r²SCAN+SOC predicts that the (001) surface of RbMnO4 (space group Pnma) (3.8 Å film) has a calculated smallest direct gap of 2.663 eV.
DFT (PBEsol) gives the (11-20) facet of CHf2Sb (space group P6_3/mmc, No. 194) (8.4 Å thick layer) a mean density of states in a window of roughly ±0.2 eV centred on E_F of 0.438 states/eV per atom.
HSE06 hybrid DFT gives the (100) surface of MgSnFeF6 (space group C2) (10.5 Å film) a surface formation energy of 0.3 J m-2.
r2SCAN meta-GGA gives cesium palladium cobalt sulfide (Cs2Pd2CoS4) (space group Fmmm, No. 69) a maximum local spin moment of 1.093 Bohr magnetons.
HSE06 hybrid DFT gives the (11-20) surface of Hf2GeN (space group P63/mmc) (8.0 Å film) a mean density of states in a window of roughly ±0.2 eV centred on E_F of 0.329 states/eV per atom.
r2SCAN meta-GGA gives La_Ca (site 2 of 3) in ordered Sr0.375Ca0.625 (space group Cmmm, No. 65) (1/20 substitution) a substitution energy of 0.5 eV.
r²SCAN+SOC gives the (101) facet of PtIn2 intermetallic (space group I4/mcm, No. 140) (10.6 Å thick layer) a surface formation energy of 0.8 J m-2.
GAM gives the (100) facet of AuCd-type NbPt (11.5 Å thick layer) a mean density of states in a window of roughly ±0.2 eV centred on E_F of 1.029 states/eV per atom.
DFT (PBEsol) predicts that a thin (10-11)-oriented layer of FeSn (iron monostannide) (t ≈ 8 Å, outermost Sn atoms replaced with In) has a work function φ of 4.3 eV.
DFT-LDA predicts that STe (space group C2, No. 5) (remark: doubtful: it relaxed to a cell whose proportions differ from the given one's by over 8%) has a mean atomic volume of 26 Å³/atom.
DFT (PBEsol) gives ordered Mg0.25Cd0.5Zn0.25S0.75Te0.25 (space group Pm, No. 6) a density ρ of 4.499 g/cc, a mean distance to the closest neighbouring atom of 2.438 Å, a lattice constant a of 6.705 Å, a unit-cell parameter b of 4.159 Å, a lattice parameter c of 7.125 Å and a conventional unit cell angle β of 90.74 degrees.
HSE06 hybrid DFT gives S_O (site 2 of 3) in barium scandium oxide (Ba2Sc2O5) (space group Pbam, No. 55) (1/20 substitution) a calculated largest energy gap near the Fermi level of 3.653 eV and a calculated gap between the highest occupied and lowest unoccupied levels of 3.653 eV.
r2SCAN meta-GGA gives Bi_Ag in silver mercury tin selenide (Ag2HgSnSe4) (space group Pmn2_1, No. 31) (1/8 substitution) a lattice constant a of 8.448 Å, a unit-cell parameter b of 7.455 Å, a lattice parameter c of 7.255 Å, a mean dopant–neighbour distance over the 4 closest atoms of 2.838 Å and a lattice volume change on a per-atom basis of 1.274 %.
v2-sregTM gives the (100) facet of calcium manganese iridium germanide (CaMnIrGe2) (space group I-4m2, No. 119) (6.0 Å thick layer) a mean density of states in a window of roughly ±0.2 eV centred on E_F of 0.486 states/eV per atom, a spin polarization ratio near the Fermi energy of -0.63 % and a maximum local spin moment of 3.431 Bohr magnetons.
PET-OMat-S (machine-learned potential) predicts that neutral V_P (next to 4 In) in AlIn2PSb2 (space group P3m1, No. 156) (48-site supercell, all Δμ = 0 relative to the elemental phases) has a formation enthalpy of 1.7 eV.
PET-OMat-S (machine-learned potential) gives the (100) facet of FeRhCo2 intermetallic (space group I-4m2, No. 119) (3.6 Å thick layer) a surface formation energy of 2.3 J m-2.